HSE06 hybrid DFT predicts that Ti2CoRuGe2 (titanium cobalt ruthenium germanide) (space group Pmc2_1, orthorhombic) has a density of states within about 0.4 eV of the Fermi level of 0.401 states/eV per atom.

HSE06 hybrid DFT gives CdHgZn2S4 (space group Pm) a calculated smallest direct gap of 1.962 eV.

r2SCAN+D3(BJ) gives PF3 (space group Ama2, orthorhombic) an onset of strong absorption (10 per μm) of 6.437 eV, a reflectance at 589 nm of 3.592 %, a refractive index at 589 nm of 1.468, an extinction coefficient at 589 nm of 0.000, a refractive index at 193 nm of 2.188 and an extinction coefficient at 193 nm of 0.121.

CHGNet 0.3.0 (machine-learned potential) gives a sheet of ordered PbS0.5Se0.5 (biaxial strain ε_∥ = -1.6%) an energy relative to the unstrained cell of 2.362 meV/atom and a mean in-plane stress, positive in tension of -0.523 N/m.

SevenNet-0 (machine-learned potential) predicts that Ag3BiSe4 (silver bismuth selenide) (space group Amm2, orthorhombic) has a volume of 27.0 Å³ per atom.

DFT (PBEsol) predicts that intermetallic Ta5W4Ru (space group P4/mmm, tetragonal) (remark: without LO-TO splitting) has a top optical phonon of 215 cm⁻¹.

DFT (PBEsol) predicts that CeCu3B (cerium copper boride) (space group Pm-3m, cubic) (at the lattice parameters of CeRh3B) has a spin polarisation near the Fermi level of 73.97 %.

SevenNet-l3i5 (machine-learned potential) predicts that intermetallic MnMoRh2 (space group P4/mmm, tetragonal) (remark: not the ground state) has a lowest optical phonon at the zone centre (negative if imaginary) of -106.2 cm⁻¹.